Formula	Case	Theory	Remark	Result
W (110), bare	reaction Hf(NMe2)4 → C8H23HfN4* + H* (by C-H scission; Hf(NMe2)4 = tetrakis(dimethylamido)hafnium) at a full inhibitor layer of hexamethyldisilazane (bound by SiMe3(NHSiMe3) → Si2C6H18N* + ½ H2; 2.0 per nm²), supercell area of 1.48 nm²	r²SCAN+rVV10	not checked against measurements; an unconfirmed saddle; the inhibitors move aside, over an unknown barrier	E_TS relative to the separated reactants 0.74 eV; energy barrier with respect to the adsorbed state 1.41 eV; transition-state destabilization by the inhibitor (positive if raised), inhibited minus uninhibited surface at their respective best sites 4.36 eV
pristine TiN(100)	reaction MoO2Cl2 → MoO2Cl* + Cl* at a full inhibitor layer of thiophene (bound by thiophene → C4H3S* + ½ H2; 3.9 per nm²), supercell area of 1.78 nm²	r²SCAN+rVV10	not checked against measurements; an unconfirmed saddle; its electronic state is in doubt; other bonds change too	E_TS relative to the separated reactants -2.08 eV; transition-state destabilization by the inhibitor (positive if raised), inhibited minus uninhibited surface at their respective best sites 1.88 eV
dimerized Si(100)-(2×1) surface saturated with one H atom per dimer atom	reaction Si-H* + Ru(cymene)(chd) → Si-Ru(chd)(cymene·H)* (Ru(cymene)(chd) = (1,3-cyclohexadiene)(p-cymene)ruthenium), supercell area of 1.18 nm²	rev-vdW-DF2//r²SCAN+rVV10	r2SCAN+rVV10 missed its lab check on barriers; a higher saddle may lie on the way; a lower path may exist	E_TS relative to the separated reactants 0.35 eV
Ru (0001), bare	reaction Ru(dmpd)2 → C14H21Ru* + H* (by C-H scission; Ru(dmpd)2 = bis(2,4-dimethylpentadienyl)ruthenium), supercell area of 1.01 nm²	RPBE//r²SCAN+rVV10	r2SCAN+rVV10 missed its lab check on barriers; crowded by its periodic images	E_TS relative to the separated reactants 0.56 eV
amorphous Si3N4 with 4.3 NH2 and 4.3 NH per nm²	reaction Mo(C6H6)2 → Mo(C6H6)* + C6H6 at a full inhibitor layer of acetic acid (bound by AcOH + NH2* → C2H3O2* + NH3; 4.3 per nm²), 1.16 nm² cell	HSE06-D3(BJ)//r²SCAN+rVV10	not checked against measurements; a structure isn't fully relaxed; from a constrained structure, not a true saddle; its edge-sharing tetrahedra may be unusually reactive; one patch of a glass that a learned potential made; the slab has a lower form; the true top may be higher	E_TS relative to the separated reactants 0.54 eV; transition-state destabilization by the inhibitor (positive if raised), inhibited minus uninhibited surface at their respective best sites -0.54 eV
a-Al2O3 slab with 7.2 surface OH per nm²	reaction [C5H9O2]* + MoO2Cl2 → Cl* + [C5H9O2]MoO2Cl* at a full inhibitor layer of pivalic acid (bound by tBuCOOH + OH* → C5H9O2* + H2O; 3.6 per nm²), supercell area of 1.11 nm²	r²SCAN+rVV10	not checked against measurements; a higher saddle may lie on the way; an unconfirmed saddle; one patch of a glass that a learned potential made; the slab has a lower form	E_TS relative to the separated reactants 1.76 eV; energy barrier with respect to the adsorbed state 2.08 eV
amorphous SiO2	reaction Si-O + H2S → Si-SH + H-O of one molecule with one Si-O bond, at one 1.64 Å bond picked for a low product, with the attacked Si bonded to 4 O, and the leaving O to 2 Si at an angle of 128° to the bond	r²SCAN+rVV10	barely checked against measurements; a learned potential made the glass; probably about 0.2 eV too low, to judge by coupled cluster on molecules	barrier height ΔE‡ relative to the infinitely separated molecule and glass 1.07 eV; activation energy relative to the molecule's lowest-energy state next to the bond 1.47 eV
a-Ta2O5 slab with 4.7 surface OH per nm²	reaction O-H* + Hf(NMe2)4 → O-Hf(NMe2)3* + HNMe2 (Hf(NMe2)4 = tetrakis(dimethylamido)hafnium) at a full inhibitor layer of acetylacetone (enol) (bound by Hacac + OH* → C5H7O2* + H2O; 3.1 per nm²), less one molecule per cell,, supercell area of 1.27 nm²	rev-vdW-DF2//r²SCAN+rVV10	not checked against measurements; one patch of a glass that a learned potential made; other bonds change too; the slab has a lower form	E_TS relative to the separated reactants -1.83 eV; ΔE, separated reactants → adsorbed products -2.32 eV; reaction energy including product desorption, relative to the separated reactants -1.61 eV
a-HfO2 slab with 6.7 surface OH per nm²	reaction O-H* + HfCl4 → O-HfCl3* + HCl at a full inhibitor layer of acetic acid (bound by AcOH + OH* → C2H3O2* + H2O; 6.7 per nm²), less one molecule per cell,, supercell area of 1.19 nm²	ωB97M-V//r²SCAN+rVV10	not checked against measurements; from a constrained structure, not a true saddle; one patch of a glass that a learned potential made	E_TS relative to the separated reactants -0.45 eV; energy barrier with respect to the adsorbed state 1.36 eV; transition-state destabilization by the inhibitor (positive if raised), inhibited minus uninhibited surface at their respective best sites 1.15 eV
vitreous LaAlO3	reaction La-O + H2O → La-OH + H-O of one molecule with one La-O bond, for cleavage of one typical La–O bond of length 2.5 Å, La center bound to 8 O, departing O bound to 1 Al and 3 La, angles at O of 92°, 98° and 104° to the bond	r²SCAN on r²SCAN+rVV10 geometries	barely checked against measurements; a learned potential made the glass; other bonds change too; probably about 0.2 eV too low, to judge by coupled cluster on molecules; the search is unsure in glasses with a metal; the attacked bond doesn't fully break; a higher saddle may lie on the way	barrier height ΔE‡ relative to the infinitely separated molecule and glass 0.57 eV
hydroxylated (-111) surface of monoclinic ZrO2, with 4.5 bridging OH groups per nm²	reaction O-[C4H12NSi]* + MoO2Cl2 → O-MoOCl2(O[C4H12NSi])* at a full inhibitor layer of bis(dimethylamino)dimethylsilane (bound by SiMe2(NMe2)2 + H* → SiC4H12N* + C2H7N; 2.3 per nm²), less one molecule per cell,, supercell area of 1.33 nm²	rev-vdW-DF2//r²SCAN+rVV10	not checked against measurements	E_TS relative to the separated reactants 0.68 eV; energy barrier with respect to the adsorbed state 3.03 eV
otherwise hydrogen-covered 4H-SiC(000-1)	reaction C2H4(g) → C2H4* (addition to dangling bonds; one C atom bonds to each site) at two neighbouring top atoms (bare C and bare C), surface supercell of 0.98 nm²	r²SCAN+rVV10	this method missed its lab check on barriers; a spin crossing wasn't calculated; its electronic state is in doubt	E_TS relative to separated reactants -0.23 eV; activation energy for the back reaction 3.32 eV